| Formula | Case | Method | Remark | Ground-state partial charge on Rh from Bader analysis [e] | Bader atomic charge q(Rh) in the core-hole final state, hole charge counted [e] | Range of initial-state Rh 3d5/2 core-level shifts among like atoms (max − min) [eV] |
|---|---|---|---|---|---|---|
| bare Rh(111) | surface Rh atom (bonded to H and 9 Rh; level with the adsorbate-free surface's top heavy atom; one of 7 alike) beside the adsorbed product of the step SiH3* → SiH2* + H* (earlier: SiH4 dissociates at its bond to H), coverage 1.01 per nm² | r²SCAN on r²SCAN+rVV10 geometries | two H had left the Si atom beforehand, which the equation doesn't show; the product may have lower forms | -0.01 | -0.13 | 0.12 |